Simulation summary

Calculations on the reaction SiCl2(g) + Cl* → SiCl3* (insertion in a surface bond) at a surface Si atom on Cl-covered Si(001)-2×1, with one Ge atom just under the site (2.36 nm² cell) with RPBE//r2SCAN+rVV10 (remark: not checked against measurements) yield a ΔE‡ (from the adsorbed state) of 0.84 eV, a transition-state energy relative to the separated reactants of 0.98 eV, a reverse activation barrier Ea(rev) of 1.29 eV and an overall energy barrier (largest rise from any state to a later one) of 0.98 eV.

With r2SCAN+rVV10, we obtain for a substrate-free MoS₂ monolayer with sulfur vacancies on 1/16 of its top-face S sites and adsorbed H₂ (coverage 0.72 per nm², intact) (remark: at best metastable, as a reacted form is lower in r2SCAN+rVV10) an energy cost of deforming the surface to its adsorbed geometry of 0.00 eV, an energy cost of distorting the adsorbate from its free geometry to its adsorbed geometry of 0.00 eV, an adsorbate-surface interaction energy E_int at the adsorbed geometry of -0.03 eV, a non-local dispersion part of the adsorption energy of -0.03 eV, a ΔZPE of adsorption of 0.02 eV and a highest adsorbate harmonic frequency of 4404 cm-1.

With binary-encounter-Bethe (BEB) theory on Hartree-Fock orbitals with an ωB97M-V threshold, we obtain for gaseous CoCl2 (name: cobalt dichloride) (remark: not checked against measurements; Hartree-Fock's electronic state may differ from DFT's) a Maxwellian electron-impact ionization rate coefficient at Te = 2 eV of 1.6e-16 m³/s, a Maxwellian electron-impact ionization rate coefficient at Te = 3 eV of 1.6e-15 m³/s, a Maxwellian electron-impact ionization rate coefficient at Te = 5 eV of 1.1e-14 m³/s and a Maxwellian electron-impact ionization rate coefficient at Te = 10 eV of 6.2e-14 m³/s.

With r²SCAN, we obtain for an Cu atom inserted into amorphous MgAl₂O₄ (charge +2, Fermi level at mid-gap, mean over cells' lowest sites) (remark: not checked against measurements; a learned potential made the glass) an E_sol vs. bulk Cu of 2.77 eV and a solution energy referenced to the isolated Cu atom of -1.13 eV.